DFT results

At the HSE06+D3 level, Hf$_2$SnS$_5$Se (space group P3m1) (under biaxial strain of +3% in the (0001) plane, other dimensions fixed) shows an electron effective mass m* of 0.57 m0. According to SOGGA, AlGaO$_3$ (space group C2/c) (+1.6% equibiaxial strain in (001)) has a directionally averaged hole effective mass (harmonic mean) of 2.055 m0. At the LDA level, Mn$_2$Pt$_{10}$AsP (space group I4/mmm) (ferromagnetically ordered) shows a density of states within about 0.4 eV of the Fermi energy of 0.490 states/eV per atom, an electron spin polarization in an energy window around E$_F$ of 39.25 % and a maximum local spin moment of 3.776 μB. According to PBEsol, Mn$_5$Co (space group P$\bar{6}$2m) (+4.5% shear deformation between [0001] and [11$\bar{2}$0]) has a density of states within about 0.2 eV of the Fermi energy of 1.271 states/eV per atom, an energy relative to the unstrained structure of 10.17 meV/atom and a shearing stress (τ) of 6.873 GPa. At the PET-OMat-S (machine-learned potential) level, Zr$_4$TiVN$_6$ (space group Amm2) (remark: without LO-TO splitting) shows a highest-frequency Γ mode without LO–TO splitting of 669 cm^-1. According to r2SCAN, Ni$_3$PdInBi (space group P$\bar{6}$m2) has a formation energy per atom of 0.1 eV atom⁻¹. According to WC, NiCu$_3$InBi (space group P3m1) has a density of states within about 0.2 eV of the Fermi energy of 0.431 states/eV per atom. At the HSE06 level, Fe$_2$Ni$_2$OsIr$_7$ (space group Cmm2) shows a computed electronic band gap of 0.0 eV. According to HSE06, CdHfF6 (space group Fm-3m) has a median energy of optical transitions of 14.85 eV. At the r2SCAN level, Zr$_5$S$_8$ (space group R$\bar{3}$m) shows a density of states within about 0.4 eV of the Fermi energy of 0.357 states/eV per atom. According to rVV10, C$_5$H$_7$Br$_2$N$_5$ (space group Pnma) has a cell volume per atom of 12 A^3/atom. According to SevenNet-l3i5 (machine-learned potential), Cd$_3$Be$_2$Te$_5$ (space group R3m) has a G$_{VRH}$ of 14.49 GPa, a Hill-averaged Young's modulus of 38.71 GPa, an elastic constant C$_{11}$ of 57.33 GPa, an elastic constant C$_{12}$ of 30.12 GPa, an elastic constant C$_{13}$ of 24.83 GPa and an elastic constant C$_{33}$ of 80.13 GPa. At the PBEsol level, Ta$_2$Au$_2$C (space group R$\bar{3}$m) shows a lowest optical phonon frequency at Γ (imaginary shown as negative) of 61.88 cm^-1. At the PBEsol level, CdZn5S4Te2 (space group R3) shows a density of 4.981 g/cm^3, a mean nearest-neighbor separation of 2.387 Å, a lattice parameter a of 6.935 Å, a unit-cell parameter c of 19.76 Å and a ⟨d$_{NN}$⟩ (Cd site, 4-fold coordination) of 2.570 Å. At the PBEsol level, Sc$_6$CrIr$_5$ (space group Immm) (under 3 GPa pressure) shows a net spin moment of 0.2 μ_B/atom. At the r2SCAN level, PbLa<sub>3</sub>N<sub>2</sub> (space group I4/mmm, no. 139) shows a cell volume per atom of 25 A^3/atom.